Relaxed structures from a DFT study of these cases:
- solid Fe(C17H23)2 (C17H23 has SMILES CC(C)(C)c1c[c-](C(C)(C)C)c2ccccc12); molecular crystal
- gaseous Fe(C17H23)2 (C17H23 has SMILES CC(C)(C)c1c[c-](C(C)(C)C)c2ccccc12)

They can include metastable forms, forms that only their symmetry keeps from distorting, and reference structures, such as a clean host or a free molecule. Many lattices were held, and may come from another functional.

The crystal (Fe(C17H23)2), relaxed in rev-vdW-DF2 with the lattice free:
{"group": "P2_1/c", "cell": {"a": 18.218, "b": 9.589, "c": 17.607, "beta": 117.04}, "sites": [["C", "4e", 0.0183, 0.2073, 0.7781], ["C", "4e", 0.0378, 0.1408, 0.9238], ["C", "4e", 0.0486, 0.622, 0.9478], ["C", "4e", 0.053, 0.018, 0.4332], ["C", "4e", 0.083, 0.1706, 0.8698], ["C", "4e", 0.1148, 0.7138, 0.9611], ["C", "4e", 0.1241, 0.0719, 0.4292], ["C", "4e", 0.1296, 0.0394, 0.8662], ["C", "4e", 0.1346, 0.1194, 0.1525], ["C", "4e", 0.1421, 0.2071, 0.4047], ["C", "4e", 0.1636, 0.2466, 0.6581], ["C", "4e", 0.1665, 0.0083, 0.1226], ["C", "4e", 0.1856, 0.6655, 0.9606], ["C", "4e", 0.1922, 0.5214, 0.9438], ["C", "4e", 0.1935, 0.5925, 0.1719], ["C", "4e", 0.2188, 0.1923, 0.4013], ["C", "4e", 0.2281, 0.031, 0.0995], ["C", "4e", 0.2295, 0.2189, 0.6377], ["C", "4e", 0.2525, 0.0552, 0.428], ["C", "4e", 0.2628, 0.1672, 0.1082], ["C", "4e", 0.2807, 0.097, 0.6497], ["C", "4e", 0.2807, 0.5361, 0.1967], ["C", "4e", 0.2831, 0.6174, 0.842], ["C", "4e", 0.3222, 0.5086, 0.9142], ["C", "4e", 0.3223, 0.0012, 0.7926], ["C", "4e", 0.3306, 0.6508, 0.1801], ["C", "4e", 0.3357, 0.217, 0.1035], ["C", "4e", 0.3468, 0.1409, 0.6323], ["C", "4e", 0.3633, 0.1017, 0.3824], ["C", "4e", 0.3717, 0.0352, 0.0189], ["C", "4e", 0.3883, 0.5819, 0.9936], ["C", "4e", 0.4024, 0.1251, 0.0999], ["C", "4e", 0.4343, 0.0283, 0.179], ["C", "4e", 0.4752, 0.2138, 0.1062], ["Fe", "4e", 0.2371, 0.1579, 0.5238], ["H", "4e", 0.0006, 0.0851, 0.4212], ["H", "4e", 0.0068, 0.1644, 0.5518], ["H", "4e", 0.015, 0.0326, 0.914], ["H", "4e", 0.016, 0.6977, 0.2224], ["H", "4e", 0.0162, 0.7092, 0.5944], ["H", "4e", 0.0265, 0.6213, 0.7495], ["H", "4e", 0.0475, 0.2248, 0.7362], ["H", "4e", 0.0784, 0.1552, 0.9921], ["H", "4e", 0.0866, 0.5488, 0.3401], ["H", "4e", 0.0868, 0.0974, 0.1721], ["H", "4e", 0.1087, 0.6755, 0.4717], ["H", "4e", 0.1386, 0.1639, 0.6819], ["H", "4e", 0.1416, 0.5967, 0.6182], ["H", "4e", 0.1555, 0.5928, 0.1025], ["H", "4e", 0.1597, 0.0549, 0.8249], ["H", "4e", 0.1614, 0.5316, 0.2007], ["H", "4e", 0.1774, 0.0105, 0.9302], ["H", "4e", 0.1979, 0.7002, 0.1956], ["H", "4e", 0.2335, 0.5697, 0.7848], ["H", "4e", 0.2347, 0.7386, 0.9688], ["H", "4e", 0.2478, 0.2261, 0.8816], ["H", "4e", 0.2529, 0.5569, 0.5789], ["H", "4e", 0.2572, 0.7071, 0.8607], ["H", "4e", 0.2873, 0.0839, 0.8051], ["H", "4e", 0.3023, 0.6771, 0.1119], ["H", "4e", 0.3177, 0.5284, 0.5086], ["H", "4e", 0.3193, 0.1433, 0.3197], ["H", "4e", 0.3247, 0.5903, 0.3315], ["H", "4e", 0.3305, 0.6565, 0.8248], ["H", "4e", 0.3314, 0.7458, 0.2157], ["H", "4e", 0.3544, 0.1006, 0.962], ["H", "4e", 0.3613, 0.6577, 0.0207], ["H", "4e", 0.3856, 0.0399, 0.8135], ["H", "4e", 0.386, 0.5428, 0.6768], ["H", "4e", 0.3883, 0.1898, 0.427], ["H", "4e", 0.3949, 0.6194, 0.2004], ["H", "4e", 0.3982, 0.0751, 0.6398], ["H", "4e", 0.4148, 0.0538, 0.3752], ["H", "4e", 0.4211, 0.5365, 0.5235], ["H", "4e", 0.4244, 0.5067, 0.0439], ["H", "4e", 0.4313, 0.6387, 0.9764], ["H", "4e", 0.4552, 0.2087, 0.5546], ["H", "4e", 0.456, 0.0906, 0.238], ["H", "4e", 0.4782, 0.6464, 0.399], ["H", "4e", 0.4862, 0.5355, 0.6826], ["H", "4e", 0.4945, 0.7306, 0.8324]]}

A free molecule (34 C, 1 Fe and 46 H atoms), relaxed in rev-vdW-DF2:
81
pbc="F F F"
H -4.292 2.744 -0.425
H -3.589 3.087 1.94
H -3.15 -2.151 -3.404
H -0.875 -2.731 -4.236
H -2.71 1.932 -2.114
H -1.302 2.558 2.668
H -3.508 -1.436 -1.085
H 1.092 -2.541 -2.776
H -0.217 3.706 -2.957
H 0.751 3.241 -4.385
H 1.538 3.435 -2.793
H 2.511 1.101 -2.951
H 1.44 -0.291 -3.275
H 1.742 0.926 -4.543
H -1.261 0.181 -3.444
H -0.572 0.995 -4.871
H -1.66 1.884 -3.798
H 0.263 1.366 3.511
H 1.929 1.612 4.087
H 1.516 0.171 3.125
H 3.328 0.692 1.332
H 3.791 1.942 2.511
H 3.518 2.386 0.81
H 1.792 4.105 1.312
H 2.261 3.843 3.015
H 0.543 3.812 2.543
H -2.983 -3.451 1.311
H -3.526 -3.019 2.957
H -1.809 -3.413 2.653
H -1.087 -1.215 3.684
H -2.794 -0.842 4.001
H -1.789 0.318 3.096
H -3.534 0.201 0.978
H -4.396 -0.6 2.316
H -4.263 -1.412 0.751
H 2.901 -1.189 1.872
H 2.374 -2.855 2.221
H 3.964 -2.56 1.478
H 3.378 -0.561 -0.607
H 2.821 -1.612 -1.924
H 4.213 -2.101 -0.927
H 1.575 -4.373 0.42
H 3.256 -4.282 -0.176
H 1.892 -4.006 -1.291
H 2.288 1.276 -0.832
H 0.479 -1.497 2.255
C -3.263 2.518 -0.138
C -2.864 2.705 1.218
C -2.299 -2.075 -2.723
C -0.996 -2.397 -3.203
C -2.378 2.062 -1.086
C -1.59 2.396 1.628
C -2.502 -1.673 -1.425
C 0.105 -2.278 -2.392
C 0.626 3.085 -3.301
C 1.589 0.782 -3.461
C -0.859 1.132 -3.816
C 1.322 1.246 3.243
C 3.165 1.738 1.628
C 1.557 3.534 2.224
C -2.7 -2.92 2.233
C -1.988 -0.75 3.256
C -3.724 -0.767 1.458
C 2.915 -2.223 1.499
C 3.227 -1.608 -0.903
C 2.251 -3.838 -0.265
C 0.365 1.589 -3.002
C 1.69 2.015 1.963
C -2.421 -1.426 1.945
C 2.306 -2.333 0.093
C 1.251 1.448 -0.56
C 0.082 -1.555 1.246
C -1.02 1.807 -0.723
C -0.63 1.939 0.674
C -1.397 -1.614 -0.52
C -0.059 -1.884 -1.028
C 0.168 1.484 -1.496
C 0.791 1.68 0.778
C -1.301 -1.394 0.913
C 0.873 -1.812 0.078
Fe -0.125 0.01 -0.064
